First-principles data

With r2SCAN, we obtain for In1 Rh2 Sc1 (Fm-3m) a heat of formation of -0.9 eV atom⁻¹.
With r2SCAN, we obtain for In1 La2 Zn1 (P4/mmm) a volume-specific absorption cross-section σ_abs/V of a small sphere in H₂O (400–700 nm) of 17 μm²/μm³ and a volume-specific absorption cross-section σ_abs/V of a small sphere in H₂O (700–1350 nm) of 4.4 μm²/μm³.
With r2SCAN, we obtain for Co2 La4 Rh1 (I-42d) an ε′(633 nm) of -6.4 and an optical dielectric constant (imaginary part, 633 nm) of 29.
Calculations on Ba1 Ga2 Ge1 Se6 (P1) with r²SCAN + spin-orbit coupling yield a Δ_SO of 0.39 eV, an energy separation of the spin-split valence bands of 5 meV, a linear-in-k valence-band spin-splitting parameter of 0.14 eV Å and a spin-orbit-induced spin splitting in the conduction band of 28 meV.